Computed values

| formula | symmetry | case | method | remark | result |
|---|---|---|---|---|---|
| diamond cubic silicon | Fd-3m | substitutional tantalum dopant, charge -1, spin 1, about Td symmetry, nucleus: Si with 4 Si at 2.36 Å, 8.05 Å from the atom with the most spin, mean of 24 alike | HSE06 | - | net spin within the atom's Voronoi cell 0.001 electrons |
| monoclinic hafnium oxide | P2_1/c | carbon replacing oxygen, charge +1, spin 1/2, on the O site with 3 Hf at a mean 2.08 Å, about C1 symmetry, nucleus: C with 1 O at 1.46 Å and 2 Hf at 2.14 to 2.20 Å, part of the defect and with the most spin | r²SCAN on HSE06 geometries | - | net spin within the atom's Voronoi cell 0.718 electrons |
| 4H-silicon carbide | - | aluminum replacing silicon, 4H polytype, charge 0, spin 1/2, on the hexagonal site of Si, about C1 symmetry, nucleus: C with 4 Si at 1.89 to 1.90 Å, 6.07 Å from the atom with the most spin | HSE06 | the cell is far too small for this state; sensitive to the k-mesh | net spin within the atom's Voronoi cell 0.049 electrons; s contribution to the site's PAW-sphere spin magnetisation 0.002 electrons; integrated p spin density inside the atomic PAW sphere 0.031 electrons |
| beta-silicon nitride | - | vacant silicon site paired with carbon replacing silicon, charge 0, spin 1, about C1 symmetry, nucleus: Si with 4 N at 1.70 to 1.80 Å, 1.7 Å from the atom with the most spin | r²SCAN on HSE06 geometries | the ground state is unsure | net spin within the atom's Voronoi cell 0.000 electrons |